r2SCAN meta-GGA gives an In atom (with a share of the trapped electrons; neighbours O at 2.13, 2.15, 2.25 and 2.25 Å; nearest metal In at 2.81 Å; 1.94 Å from the defect) at an O vacancy holding one H (charge -1; as H on metal; the missing O was bonded to 3 In and 1 Zn; nearest metals In at 1.9 Å, In at 2.1 Å, In at 2.6 Å, Zn at 2.7 Å and In at 2.9 Å) in amorphous ternary oxide containing indium and zinc in a mole ratio of 2 to 1 (remark: such values missed their lab check, which had only other elements; a learned potential made the glass; it may ionize in a larger cell; metals trap two of the electrons, and in HSE06 such forms are almost never as stable as charge +1) a quadrupole coupling C_Q of ¹¹⁵In of -194 MHz and a field-gradient asymmetry η of 0.79.

LAK on r2SCAN geometries gives an In atom (bonded to 5 O; 3.67 Å from the defect) at an O vacancy (charge +2; the missing O was bonded to 1 In and 2 Zn; nearest metals Zn at 2.0 Å, Zn at 2.1 Å, In at 2.3 Å, Zn at 3.2 Å and In at 3.6 Å) in amorphous ternary oxide containing indium and zinc in a mole ratio of 5 to 1 (remark: such values missed their lab check, which had only other elements; a learned potential made the glass) a quadrupole coupling C_Q of ¹¹⁵In of 366 MHz.

HSE06 on r2SCAN geometries gives an In atom (bonded to 6 O; 3.74 Å from the defect) at an O vacancy (charge +2; the missing O was bonded to 2 In and 2 Zn; nearest metals Zn at 2.2 Å, In at 2.5 Å, Zn at 2.6 Å, In at 2.7 Å and Zn at 3.6 Å) in amorphous phase of In-Ga-Zn-O with 3:1:1 cation stoichiometry (remark: such values missed their lab check, which had only other elements; a learned potential made the glass; the sign means little, as η is near 1) a quadrupole coupling C_Q of ¹¹⁵In of 180 MHz.

r2SCAN meta-GGA predicts that an In atom (bonded to 5 O; 3.91 Å from the defect) at an O vacancy with one H 4.4 Å away (charge +1; as H on metal; the missing O was bonded to 1 In and 2 Ga; the metals nearest to the vacant site are Ga at 2.1 Å, Ga at 2.5 Å, In at 2.7 Å, In at 3.1 Å and Ga at 3.2 Å) in amorphous ternary oxide containing indium and gallium in a mole ratio of 2 to 1 (remark: such values missed their lab check, which had only other elements; a learned potential made the glass) has a quadrupole coupling C_Q of ¹¹⁵In of 213 MHz and a field-gradient asymmetry η of 0.77.

r2SCAN meta-GGA gives an In atom (bonded to 5 O; to 6 O without the defect; 2.61 Å from the defect) at an O vacancy (charge +2; the missing O was bonded to 4 In; nearest metals In at 2.1 Å, In at 2.2 Å, In at 2.4 Å, In at 2.6 Å and In at 3.5 Å) in amorphous In-Ga oxide (In:Ga = 3:1) (remark: such values missed their lab check, which had only other elements; a learned potential made the glass; the structure isn't a minimum in HSE06) a quadrupole coupling C_Q of ¹¹⁵In of 357 MHz and a field-gradient asymmetry η of 0.55.